Calculations on SrY4Se5 (space group C2/m) with PET-OMat-S (machine-learned potential) yield a heat of formation of -1.81 eV/atom.

Calculations on tetragonal WNi4 (space group #87) with DFT (PBEsol) yield a heat of formation of -0.13 eV/atom.

With DFT-LDA, we obtain for InSb2Se (space group P-1) (remark: doubtful: it includes the strain energy of another functional's geometry) a heat of formation of -0.14 eV/atom.

Calculations on hexagonal YPd2Sn (space group #194) with r2SCAN meta-GGA yield a heat of formation of -0.93 eV/atom.

With DFT (PBEsol), we obtain for triclinic La2YIn3Se4S2 (space group #2) a heat of formation of -1.34 eV/atom.

With mBEEF, we obtain for a 2D form of monoclinic ScSbSe2Te (space group #8) (1 layer thick) (remark: doubtful: it includes the strain energy of another functional's geometry) a heat of formation of -0.91 eV/atom.

Calculations on orthorhombic BaPd5Au7 (space group #44) with r2SCAN+SOC (remark: doubtful: it includes the strain energy of another functional's geometry) yield a heat of formation of -0.26 eV/atom.

With r2SCAN meta-GGA, we obtain for monoclinic Ni7PtAl4 (space group #6) a heat of formation of -0.55 eV/atom.

Calculations on tetragonal ZrTiSi (space group #139) with r2SCAN meta-GGA yield a heat of formation of -0.81 eV/atom.

With LAK, we obtain for Gd2S3-type yttria (remark: doubtful: it includes the strain energy of another functional's geometry) a heat of formation of -3.81 eV/atom. In experiments on Y2O3 (C), the formation enthalpy is -1905.3 kJ/mol (298 K).

With PBEsol+D3(BJ), we obtain for rhombohedral Sr3Zn3Si2Ge (space group #155) a heat of formation of -0.48 eV/atom.

With PET-OMat-S (machine-learned potential), we obtain for orthorhombic NiPt3TiSi3 (space group #35) a heat of formation of -0.55 eV/atom.